PBEsol ΔSCF on r2SCAN+rVV10 geometries run on hydroxylated β-Ga2O3(010), with 5.8 terminal OH and 5.8 bridging OH per nm², surface O atom (bonded to 2 H and Ga; 0.1 Å below the adsorbate-free surface's top heavy atom) beside intact adsorbed MoF6, coverage 0.73 per nm² (remark: its lab check passed, but had no case like this; at best metastable, as a reacted form is lower; a bond of the surface opens) finished: core-level O 1s binding energy (from the vacuum level of the adsorbate-free surface, calibrated to one measured line) = 539.52 eV, core-level O 1s binding-energy shift (relative to the substrate's own line) = 3.75 eV
PBE0-D4//rev-vdW-DF2 run on solid Yb(C11H21Si2)3 (C11H21Si2 has SMILES C[Si](C)(C)c1cc[c-]([Si](C)(C)C)c1), crystal of discrete molecules packed in P21/c, 4 f.u. in the primitive cell (remark: the same calculation in rev-vdW-DF2 missed its lab check on differences between like compounds) finished: static sublimation energy (no vibrations) = 154.5 kJ/mol, sublimation enthalpy at 298 K (estimated as the static energy minus 2RT) = 149.6 kJ/mol, D4 dispersion part of the static sublimation energy = 193.8 kJ/mol
HSE06 ΔSCF run on pseudomorphic Si0.5Ge0.5 on Si(001), Ge atom (bonded to 2 Si at 2.40 to 2.41 Å and 2 Ge at 2.43 to 2.44 Å; 3.9 Å from the defect's centre; 4.9 Å into the Si0.5Ge0.5 from the interface) at a Si vacancy (charge -1; spin moment 1 μB; 2.1 Å into the Si0.5Ge0.5 from the interface) in a stack (remark: atoms' shifts narrowly missed their lab check; one small model of the interface; the mean of any spin-split line) finished: core-level Ge 2p binding-energy shift (relative to the mean line inside the Si0.5Ge0.5 without the defect) = -0.28 eV
r2SCAN+rVV10 run on N/Rh(111) with 12.1 N atoms nm⁻² adsorbed on the originally clean surface, 0.75 nm^2 surface supercell (remark: a rebuilt layer, which a real surface needn't reach; from a provisional projection; r2SCAN+rVV10's magnetism here may be an artefact) finished: mean ICOHP of the intact back bonds to Rh before the modification (surface Rh bonded to 1 N of the added atoms) = -1.22 eV, mean ICOHP of the intact back bonds to Rh after the modification (surface Rh bonded to 1 N of the added atoms) = -1.07 eV
transition-state theory on HSE06-D3(BJ)//r2SCAN+rVV10 run on Si0.5Ge0.5(001)-(2×1) at the Si in-plane lattice parameter (ε = −2.0%), otherwise clean, reaction AlCl2* → AlCl* + Cl* (decomposition of an adsorbed fragment; the group's Cl moves to a surface Si atom that is two bonds from its site, and its Al atom bonds to a surface Si atom that is bonded to its site) at the two atoms of one dimer (Si-AlCl2 and Si-Cl), periodic surface cell, 2.36 nm² (remark: r2SCAN+rVV10 missed its lab check on barriers; one random arrangement of the alloy; the surface rearranged as it relaxed) finished: log10 of the rate constant of crossing the barrier in s⁻¹ (400 °C) = 11.0, log10 of the rate constant of crossing the barrier in s⁻¹ (600 °C) = 11.2, log10 of the rate constant of crossing the barrier in s⁻¹ (800 °C) = 11.3, log10 of the rate constant of crossing the barrier in s⁻¹ (1000 °C) = 11.4
r2SCAN+rVV10 run on hydroxylated α-cristobalite SiO2(101) (single silanols, 4.9 OH/nm²), reaction O-H* + SiF4 → O-SiF3* + HF (first ligand exchange), slab area 1.63 nm² per cell finished: length of the new Si-O bond in the product = 1.58 Å, length of the new H-O bond in the product = 0.96 Å
optB88-vdW//rev-vdW-DF2 run on reaction Pt(acac)2(g) + 19/2 O2(g) → Pt(s) + 6 CO2(g) + 4 CO(g) + 7 H2O(g), acac: acetylacetonate (remark: this method missed its lab check, putting depositions too far uphill) finished: electronic reaction energy = -35.47 eV, reaction free energy with each gas at 1 bar (200 °C) = -40.18 eV, reaction free energy with each gas at 1 bar (300 °C) = -41.12 eV, reaction free energy with each gas at 1 bar (400 °C) = -42.07 eV
scalar-relativistic ωB97M-V run on isolated Os⁰–Ir⁰ atom pair, lowest electronic state found, head-on collision, vs. center-of-mass energy (remark: not checked against measurements) finished: distance of closest approach (at 300 eV) = 1.000 Å, distance of closest approach (at 1000 eV) = 0.772 Å, distance of closest approach (at 3000 eV) = 0.585 Å
r2SCAN+rVV10 run on restructured a-Si3N4 bearing F and NH, with 0.9 HF nm⁻² adsorbed, 1.16 nm^2 surface supercell (remark: a rebuilt layer, which a real surface needn't reach; from a provisional projection; one patch of a glass that a learned potential made) finished: mean ICOHP of the intact back bonds to Si before the modification (surface N bonded to 1 H of the added atoms) = -7.90 eV, mean ICOHP of the intact back bonds to Si after the modification (surface N bonded to 1 H of the added atoms) = -8.32 eV
PBEsol on r2SCAN geometries run on MoP (space group P-6m2), point defect Pd_Mo (remark: not checked against measurements) finished: solution energy (against bulk Pd and bulk Mo) = 1.73 eV
DFT-HSE06 run on tetragonal perovskite TiBaO3, point defect Ag_Ba (remark: the perfect host is probably unstable at 0 K) finished: highest stable charge = 1 e, lowest stable charge = -1 e
r2SCAN + Landauer transport run on Ta at the Σ19 (331)[1-10] symmetric tilt grain boundary in fcc Cu, substituting for Cu, 0.9 solute atoms per nm² (remark: this method missed its lab check on pure metals' clean boundaries; may not be converged) finished: specific resistance added to the clean boundary's = 0.194 fΩ m², specific resistance = 0.448 fΩ m², mean electron reflection probability = 34.1 %, Landauer conductance per area = 0.7614 ×10¹⁵ S/m²
harmonic transition-state theory on RPBE//rev-vdW-DF2 run on reaction Ni(dmap)* + H* → Ni* + Hdmap* on Ni/Si-terminated NiSi(010) (axes b < a < c), Hdmap: 1-dimethylamino-2-propanol, dmap: 1-dimethylamino-2-propoxide (remark: only an estimate, as no saddle converged) finished: log10 of the forward rate constant in s⁻¹ (200 °C, per site at unit coverages) = -5.0, log10 of the forward rate constant in s⁻¹ (300 °C, per site at unit coverages) = -1.8, log10 of the forward rate constant in s⁻¹ (400 °C, per site at unit coverages) = 0.5, log10 of the backward rate constant in s⁻¹ (300 °C, per site at unit coverages) = 12.1
DFT-r2SCAN run on a-InGaZnO (In:Ga:Zn = 10:1:1), Ga atom (neighbours O at 1.80, 1.82, 1.84 and 1.94 Å; nearest metal In at 3.01 Å; 2.23 Å from the defect) at an O vacancy (charge +2; the missing O was bonded to 3 In and 1 Ga; nearest metals Ga at 2.2 Å, In at 2.3 Å, In at 2.8 Å and Ga at 3.9 Å) (remark: such values missed their lab check; a learned potential made the glass; includes a lasting rearrangement of the glass) finished: quadrupole coupling C_Q of ⁷¹Ga = 25.9 MHz, field-gradient asymmetry η = 0.54
BEEF-vdW on rescaled rev-vdW-DF2 geometries run on substitutional In on the Ta site 0.6 Å below the N-terminated ε-TaN(10-11) surface, relaxed In position: off-site (remark: the same calculation in rev-vdW-DF2 missed its lab check on pure metals) finished: substitution energy (In taken from gaseous InH3 minus 3/2 H2, Ta returned to solid Ta) = -1.08 eV
r2SCAN+rVV10 run on H-passivated InN(0001), except at the reaction site, reaction GaCH3(g) + NH2* → NH(GaH(CH3))* (insertion in a surface bond) at a surface In atom, 75% H coverage of the top-layer atoms, H bonded to a neighbouring In, lateral cell area 1.30 nm² (remark: the surface rearranged as it relaxed) finished: length of the new Ga-N bond in the product = 1.81 Å, length of the new Ga-H bond in the product = 1.80 Å
HSE06 on r2SCAN+rVV10 geometries run on Si/C co-substituted wurtzite Al0.67Sc0.33N (2.08% of cation sites Si, 2.08% of anion sites C), zero stress, one Al31Sc16SiCN47 SQS supercell, coherent switching path through the planar layered-hexagonal structure (remark: not checked against measurements) finished: switching barrier = 92.3 meV per formula unit
HSE06 on r2SCAN geometries run on cubic SrTiO3 (Pm-3m) doped with Sn on 12.5% of the Ti sites (2.1×10²¹ cm⁻³), neutral dopants on a regular lattice, r2SCAN cell of the dopant-free crystal, SOC off (remark: not checked against measurements; forms that distort the whole host were lower) finished: shift on doping of the lowest level into which the conduction band edge splits = -24.525 eV, spectral weight of the lowest level into which the conduction band edge splits = 10 %, shift on doping of the second-lowest level into which the conduction band edge splits = 0.079 eV, spectral weight of the second-lowest level into which the conduction band edge splits = 61 %, shift on doping of the third-lowest level into which the conduction band edge splits = 0.773 eV, spectral weight of the third-lowest level into which the conduction band edge splits = 25 %
DFT-r2SCAN run on alpha-quartz GeO2 (space group P3121), As interstitial migration, path: the lowest for long-range travel, charge -1 (remark: a rival form or path lies close; not checked against measurements) finished: migration barrier at a hydrostatic volume change of -1.5% = 1.545 eV, migration barrier at a hydrostatic volume change of +1.5% = 1.478 eV, migration barrier at -2% biaxial strain in the (001) plane = 1.610 eV, migration barrier at +2% biaxial strain in the (001) plane = 1.409 eV, migration barrier at -1% strain under uniaxial stress along [100] in the most favourable orientation = 1.507 eV, migration barrier at +1% strain under uniaxial stress along [100] in the most favourable orientation = 1.468 eV
r2SCAN+rVV10 on rescaled PBEsol geometries run on Co (space group Fm-3m), adsorbed atomic Cl on the (111) surface, unreconstructed, with the B step (close-packed, with a triangular microfacet), on the vicinal (332) surface with terraces 11.3 Å wide, one Cl per 7.3 Å of step, with Cl in the terrace's middle, in an fcc hollow, bonded to 3 Co of the terrace (remark: not checked against measurements) finished: energy relative to its best terrace site = 0.09 eV
r2SCAN+rVV10 run on freestanding anatase-phase (I41/amd) TiO2 nanosheet with (101) faces and 6 cation layers, 2×1, bare, 2 Y for Ti and 1 O vacancy per cell (39 Å²), dopants in the cation layer just beneath the outermost one (remark: this method missed its lab check) finished: segregation energy from the film's middle (negative if favorable) = -0.210 eV per Y
PBEsol on HSE06 geometries run on HfO2 (space group Pca21), point defect Ti_Hf, charge +2, spin 1, about C1 symmetry, nucleus: O with 1 Ti at 1.91 Å and 2 Hf at 2.23 to 2.54 Å, 2.78 Å from the atom with the most spin (remark: a lower, rearranged state exists; the electron may be partly the host's own) finished: isotropic ¹⁷O hyperfine coupling a = -15.7 MHz, axial ¹⁷O hyperfine coupling b (A∥ = a + 2b) = -32.0 MHz, quadrupole coupling eQVzz/h of ¹⁷O = -5.81 MHz, net spin on the atom (in its Voronoi cell) = 0.426 electrons
r2SCAN molecular dynamics run on TiN(100) after 5.6 per nm² N-to-3 Cl replacements on the bare surface, recoil ejection of TiCl3 from the surface, one trajectory at 0 K in a 0.71 nm² cell, TiCl3 recoiling as a unit along the outward normal with 0.7788 eV, with 2 Ti-Cl bonds to the surface and Ti 1.39 Å under the highest atom, departing fragment: kicked atoms with clinging ligands, less any broken away (remark: may be off, as the trajectory didn't conserve energy well) finished: force pulling the departing fragment back (at 66.94 fs) = 0.86 eV/Å, force pulling the departing fragment back (at 210.09 fs) = 0.13 eV/Å, force pulling the departing fragment back (at 381.32 fs) = -0.46 eV/Å, force pulling the departing fragment back (at 541.31 fs) = 0.29 eV/Å
one-shot HSE06 on r2SCAN+rVV10 orbitals and geometries run on substrate-free Hf0.5Zr0.5O2 film 4 cation layers thick, cut parallel to the (100) plane of the antipolar Pbca crystal, indexed with a = 10.0 Å, b = 5.2 Å, c = 5.1 Å, alternating Hf/Zr layers, no adsorbates (remark: not checked against measurements; it may have no barrier to the lower form; only metastable) finished: surface energy (mean of both faces) = 1.84 J/m2, energy relative to the bulk monoclinic (P21/c) phase = 817.0 meV per cation
DFT-HSE06 run on N on Si's site with added H near the interface of pseudomorphic Si0.75Ge0.25 on Si(001), 0.3 Å from interface 1 on the Si side (remark: one site in one model; shallow levels aren't counted) finished: stable charge across the gap of Si0.75Ge0.25 = 0.00 e
DFT-r2SCAN run on amorphous Ga-Zn oxide (Ga:Zn = 2:1), O atom (bonded to 2 Ga and 1 Zn; 2.79 Å from the defect) at interstitial H (charge -1; as H on metal; nearest metals Ga at 1.6 Å, Zn at 2.1 Å, Zn at 2.8 Å, Ga at 2.9 Å and Zn at 3.5 Å) (remark: not checked against measurements; a learned potential made the glass; usually not the lowest form at this charge; includes a lasting rearrangement of the glass; without the cell's charged background, about 0.2 eV higher per unit of positive charge; with the core hole its sign may differ) finished: initial-state O 1s binding-energy shift (relative to its element's mean in the defect-free film) = -0.53 eV, initial-state O 1s binding-energy shift (relative to the same atom without the defect) = -0.05 eV
LDA on r2SCAN+rVV10 geometries run on wurtzite-phase Al0.67Sc0.33N(0001) layer between two molybdenum (110) contacts held at the same potential, 8 cation planes thick, ordered alloy with zigzag chains of the rarer cation, bcc Mo strained to fit the film, abrupt single-domain model, with Al in place of all the outermost cations at its top interface, polarized toward the top interface (remark: not checked against measurements) finished: out-of-plane electric field in the film (negative if it opposes the polarization) = 2.1 MV/cm
DFT-r2SCAN run on alpha-CaF2, Na_Ca-H_i complex, charge 0, C2v symmetry, atom: the defect's H, with 2 F, 1 Na and 1 Ca as neighbours finished: on-site force constant (stiffest axis, with all other atoms held) = 9.06 eV/Å², on-site force constant (middle axis, with all other atoms held) = 8.45 eV/Å², on-site force constant (softest axis, with all other atoms held) = 4.19 eV/Å², harmonic zero-point energy with H less that with D = 74 meV
HSE06//r2SCAN+rVV10 run on 4H-SiC(0001), with one H on each top Si atom, after replacing 12.2 H per nm² by Br, removal of one surface atom as CBr4(g), 0.98 nm² cell (remark: not checked against measurements; a rebuilt layer, which a real surface needn't reach; an upper bound; on the hexagonally stacked one of this polytype's two terraces) finished: removal energy (at the easiest site found, with any ligands taken from the surface) = 4.36 eV
DFT-HSE06 run on near-interface C_O after H addition in a stack of amorphous Al2O3 on (001)-oriented bixbyite In2O3, located in bixbyite-type In2O3 at a distance of 6.2 Å from interface 1 (remark: one site in one model; a metastable level; includes a wider rearrangement of the stack; an unsure charge correction; this method missed its lab check) finished: transition level above valence band of bixbyite In2O3 (+4/+3) = 1.12 eV
r2SCAN+rVV10 run on polar o-Hf0.75Zr0.25O2 with 12.5% of the cations replaced by Gd and 3.12% of the O sites left vacant as compensation, fully relaxed, single Hf21Zr7Gd4O62 SQS finished: mean Bader charge of Gd = 2.21 e, mean Bader charge of Hf = 2.72 e, mean Bader charge of Zr = 2.68 e, mean Bader charge of O = -1.37 e
HSE06 at r2SCAN's lattice run on GaN, Al_Ga-Va_Ga complex, charge -3, C1 symmetry, local vibrational mode: the 2nd highest of 5 found about its light atoms, mostly of atoms other than the defect's Al (remark: may lie within the host's longitudinal optical band) finished: harmonic wavenumber = 772 cm-1